Computed values

According to r2SCAN+rVV10, Sr2MnSn2O8 (C2/m) has a largest atomic moment of 2.55 μB, a magnetisation of 0.00 T and a lead of parallel spins over the best other order of -9 meV per magnetic atom.
According to r²SCAN, ZrCo3Ga2 (P-3m1, trigonal) has a largest atomic moment of 1.21 μB, a magnetisation of 0.00 T, a size of the spin polarisation at Fermi level of 0.00 % and a lead of parallel spins over the best other order of -41 meV per magnetic atom.
At the HSEsol level, Bi7NbSi8O28 (P1, triclinic) shows a largest atomic moment of 0.91 μB and a magnetisation of 0.04 T.
According to r²SCAN, FeRhAs4 (P2/m, monoclinic) has a largest atomic moment of 1.04 μB, a magnetisation of 0.00 T, a size of the spin polarisation at Fermi level of 0.00 % and a lead of parallel spins over the best other order of -8 meV per magnetic atom.
At the r²SCAN level, Li3Ni4Sn2 (P-3m1, trigonal) (remark: the magnetic order is undecided) shows a largest atomic moment of 0.14 μB, a magnetisation of 0.04 T, a size of the spin polarisation at Fermi level of 13 % and a lead of parallel spins over the best other order of 1 meV per magnetic atom.
At the r2SCAN+U level, Sr7YCu8O16 (I4/mmm, tetragonal) shows a largest atomic moment of 0.44 μB, a magnetisation of 0.00 T and a size of the spin polarisation at Fermi level of 0.00 %.
At the r²SCAN level, Ag16Cu8ReP7Se32 (P1, triclinic) shows a largest atomic moment of 0.93 μB, a magnetisation of 0.00 T and a lead of parallel spins over the best other order of -1 meV per magnetic atom.
At the r²SCAN level, U2Al (C2/m) shows a largest atomic moment of 0.39 μB, a magnetisation of 0.00 T, a size of the spin polarisation at Fermi level of 0.00 % and a lead of parallel spins over the best other order of -6 meV per magnetic atom.
At the r²SCAN level, Fe2Ga5 (P4/mbm, tetragonal) shows a largest atomic moment of 2.52 μB, a magnetisation of 0.00 T, a size of the spin polarisation at Fermi level of 0.00 % and a lead of parallel spins over the best other order of -27 meV per magnetic atom.
According to r²SCAN, NiIr4 (I4/m, tetragonal) has a largest atomic moment of 0.71 μB, a magnetisation of 0.21 T, a size of the spin polarisation at Fermi level of 23 % and a lead of parallel spins over the best other order of 27 meV per magnetic atom.
According to r²SCAN, Sc3Pb (I4/mmm, tetragonal) has a largest atomic moment of 0.41 μB, a magnetisation of 0.00 T, a size of the spin polarisation at Fermi level of 0.00 % and a lead of parallel spins over the best other order of -14 meV per magnetic atom.
At the GGA-PBEsol level, K7Ca8Bi8MgCl48 (P1, triclinic) (remark: the magnetic order is undecided) shows a largest atomic moment of 0.27 μB and a magnetisation of 0.01 T.